[PBEsol] InB₅Al₂N₈ in I-4m2, neutral antisite In on the Al sublattice (In_Al), 32-atom cell, from the pure elements: energy of formation = 4.89 eV
[LDA] Sn4HfGe3N8 in Pm: crystal density = 7.231 g/cm^3, ⟨d_NN⟩ = 1.949 Å, cell parameter a = 5.122 Å, b lattice parameter = 5.669 Å, c = 7.776 Å, β angle of the conventional unit cell = 90.67 deg
[PBEsol] Ga₃Al₂P₄As in Cm, (010) surface, 7.8 Å film: ionisation energy = 5.44 eV
[LDA] GaAl₂BN₄ in Pm, neutral vacancy on the Ga sublattice (V_Ga), 32-atom cell: M_tot per cell = 2.901 μB, largest single-site spin moment (m_max) = 0.256 μB